Computed values

RbIn2ClBr2 (I4/mmm) was studied in hybrid DFT (HSE06), where its elastic constant C13 equals 7.20 GPa, its elastic constant C33 equals 31.81 GPa, its elastic constant C44 equals 2.85 GPa and its Poisson's ratio (Hill average) equals 0.337.